Calculated properties

Crystal & Space group & Case & Functional & Result & experiment \\
\hline
tetragonal Ta₃VS₁₀ & P4mm & - & GGA-PBE & calculated density 3.242 g/cm3; mean distance to the closest neighbouring atom 2.297 Å; length of lattice vector a 6.422 Å; lattice parameter c 11.36 Å; average V-site bond length (5 nearest neighbors) 2.280 Å & - \\
orthorhombic In₂BSbAs₂ & Imm2 & - & GGA-PBEsol & calculated density 5.839 g/cm3; mean distance to the closest neighbouring atom 2.307 Å; length of lattice vector a 4.051 Å; b lattice parameter 12.10 Å; lattice parameter c 5.941 Å; average B-site bond length (4 nearest neighbors) 2.226 Å & - \\
orthorhombic ordered Ge₀.₂₅Sn₀.₇₅O₂ & Pmmm & - & GGA-PBEsol & calculated density 6.672 g/cm3; mean distance to the closest neighbouring atom 1.997 Å; length of lattice vector a 3.142 Å; b lattice parameter 6.608 Å; lattice parameter c 6.673 Å; average Sn-site bond length (6 nearest neighbors) 2.054 Å & - \\
tetragonal Pb₄SnTe₅ & I4/mmm & - & GGA-PBEsol & calculated density 7.978 g/cm3; mean distance to the closest neighbouring atom 3.189 Å; length of lattice vector a 4.537 Å; lattice parameter c 32.07 Å; average Te-site bond length (6 nearest neighbors) 3.208 Å & - \\
rhombohedral ordered Ge₀.₇₅Sn₀.₂₅ & R3m & - & r²SCAN & calculated density 5.404 g/cm3; mean distance to the closest neighbouring atom 2.510 Å; length of lattice vector a 4.181 Å; lattice parameter c 20.50 Å; average Sn-site bond length (4 nearest neighbors) 2.611 Å & - \\
orthorhombic HfO₂ & Pca2₁ & - & r²SCAN & calculated density 10.61 g/cm3; mean distance to the closest neighbouring atom 2.053 Å; length of lattice vector a 5.222 Å; b lattice parameter 5.009 Å; lattice parameter c 5.037 Å; d_min(Hf–any atom) 2.025 Å & HfO2 (tetragonal, P42/nmc): density = 10 g/cm³ (high-temperature form) \\
monoclinic SrZrAl₈ & C2/m & - & r²SCAN & calculated density 3.257 g/cm3; mean distance to the closest neighbouring atom 2.740 Å; length of lattice vector a 12.75 Å; b lattice parameter 4.543 Å; lattice parameter c 7.390 Å; lattice angle β of the conventional cell 109.9 ° & - \\
B1 PbSe & - & - & GGA-PBE & calculated density 7.906 g/cm3; mean distance to the closest neighbouring atom 3.109 Å; length of lattice vector a 6.218 Å; average Se-site bond length (6 nearest neighbors) 3.109 Å & density = 8.15 g/cm³ (cubic), a = 6.15 Å (300 K) \\
tetragonal FeMnB₂ & I4̄m2 & - & GGA-PBEsol & calculated density 6.943 g/cm3; mean distance to the closest neighbouring atom 1.959 Å; length of lattice vector a 2.905 Å; lattice parameter c 15.01 Å; average Mn-site bond length (7 nearest neighbors) 2.142 Å & - \\
tetragonal TaTiNb₂Cu₄ & P4mm & at 16 gigapascals & r²SCAN & calculated density 10.22 g/cm3; mean distance to the closest neighbouring atom 2.539 Å; minimum first-shell distance around Cu 2.404 Å; largest Cu–ligand distance in the first coordination shell 2.716 Å; relative change in volume ΔV/V0 -8.527 % & - \\
rhombohedral CaMgO₂ & R3̄m & - & GGA-PBE & calculated density 3.385 g/cm3; mean distance to the closest neighbouring atom 2.244 Å & - \\
trigonal Sc₂InGaN₄ & P3m1 & - & GGA-PBE & calculated density 4.809 g/cm3; mean distance to the closest neighbouring atom 2.067 Å; length of lattice vector a 3.487 Å; lattice parameter c 10.84 Å; average Ga-site bond length (4 nearest neighbors) 2.049 Å & - \\
cubic Sn₄GeC₃ & P4̄3m & - & GGA-PBE & calculated density 6.239 g/cm3; mean distance to the closest neighbouring atom 2.304 Å; length of lattice vector a 5.375 Å; average Sn-site bond length (3 nearest neighbors) 2.275 Å & - \\
orthorhombic C₂Si₃ & Imm2 & - & GGA-PBEsol & calculated density 3.045 g/cm3; mean distance to the closest neighbouring atom 1.842 Å; length of lattice vector a 2.903 Å; b lattice parameter 16.87 Å; lattice parameter c 4.822 Å; average C-site bond length (4 nearest neighbors) 1.841 Å & - \\
hexagonal SbNbBi₂F₂ & P6̄m2 & - & PBE+D3(BJ) & calculated density 9.059 g/cm3; mean distance to the closest neighbouring atom 2.774 Å; length of lattice vector a 3.261 Å; lattice parameter c 13.35 Å; average F-site bond length (3 nearest neighbors) 2.517 Å & - \\
orthorhombic HfNb₃Se₅O₃ & Pmm2 & - & GGA-PBEsol & calculated density 6.433 g/cm3; mean distance to the closest neighbouring atom 2.204 Å; length of lattice vector a 3.339 Å; b lattice parameter 8.932 Å; lattice parameter c 7.792 Å; average first-shell bond length around the Nb site 1.952 Å & - \\